r2SCAN+rVV10 run on Th4LaSe5 (space group C2/m, No. 12) finished: unscreened plasma energy of free electrons = 4.93 eV, least unscreened plasma energy over polarisations = 4.84 eV, lowest plasmon = 2.62 eV, width of clear window above plasmon = 0.00 eV, plasmonic quality −ε1/ε2 at 633 nm = 1.7, sunlight absorbed by an opaque piece = 33 %
r2SCAN run on Hf3Rh2Au3 (space group P-62m) finished: unscreened plasma energy of free electrons = 3.54 eV, least unscreened plasma energy over polarisations = 3.04 eV, lowest plasmon = 12.66 eV, plasmonic quality −ε1/ε2 at 633 nm = 0.08, sunlight absorbed by an opaque piece = 43 %, daylight through a 10 nm film = 32 %
r2SCAN run on ZrCrAs (space group P-62m) finished: unscreened plasma energy of free electrons = 1.88 eV, least unscreened plasma energy over polarisations = 1.42 eV, lowest plasmon = 19.22 eV, sunlight absorbed by an opaque piece = 47 %, daylight through a 10 nm film = 19 %, width of hyperbolic range = 0.00 eV
r2SCAN run on La3Pd4Al4 (space group I-43m) finished: unscreened plasma energy of free electrons = 2.61 eV, lowest plasmon = 11.27 eV, plasmonic quality −ε1/ε2 at 633 nm = 0.24, sunlight absorbed by an opaque piece = 43 %, daylight through a 10 nm film = 30 %, mean interband ε2 from 800 to 2500 nm = 38